Calculated properties

Q: What does r2SCAN meta-GGA give for an O atom (bonded to 4 In; 3.84 Å from the defect) at an O vacancy (charge +2; the missing O was bonded to 4 In; nearest metals In at 2.3 Å, In at 2.5 Å, In at 2.5 Å, In at 2.7 Å and In at 3.7 Å) in non-crystalline In2O3 (remark: not checked against measurements; a learned potential made the glass; without the cell's charged background, about 0.2 eV higher per unit of positive charge; with the core hole its sign may differ)?
A: The initial-state O 1s core-level binding energy shift relative to the O average in the defect-free film is 0.25 eV and the initial-state O 1s core-level shift (CLS) from the same atom's binding energy in the pristine structure is -0.05 eV.